Calculated properties

Formula  Space group  Functional  Result  measured
cubic InEu<sub>3</sub>O  Pm-3m  r²SCAN  density 7.61 g/cm³; energy above competing phases -40 meV/atom; cohesive energy 3.88 eV/atom; states at Fermi level 1.55 per eV per atom  -
tetragonal CrNdSrO<sub>4</sub>  I4mm  r2SCAN+U  density 6.35 g/cm³; energy above competing phases -16 meV/atom  -
hexagonal NaCuC<sub>2</sub>N<sub>2</sub>  P6<sub>3</sub>/mmc  r²SCAN  density 2.34 g/cm³; energy above competing phases 189 meV/atom; cohesive energy 5.02 eV/atom  -
half-Heusler IrTaGe  -  r²SCAN  density 13.82 g/cm³; energy above competing phases -190 meV/atom; cohesive energy 7.02 eV/atom  -
GdU2SbO4  P4/mmm  r²SCAN  density 9.94 g/cm³; cohesive energy 6.66 eV/atom  -
tetragonal CuMn<sub>4</sub>Rb<sub>3</sub>P<sub>4</sub>  I4/mmm  r²SCAN  density 3.99 g/cm³; energy above competing phases 2 meV/atom; cohesive energy 3.29 eV/atom  -
monoclinic Ga<sub>2</sub>Li<sub>2</sub>Se<sub>3</sub>S  Pc  PBE  density 3.78 g/cm³; energy above competing phases 1 meV/atom; cohesive energy 3.37 eV/atom  -
tetragonal AgCsO  I4/mmm  r2SCAN+rVV10  density 5.42 g/cm³; energy above competing phases -45 meV/atom; cohesive energy 3.15 eV/atom  AgCsO (KAgO type, I-4): density = 5.26 g/cm³ (X-ray density)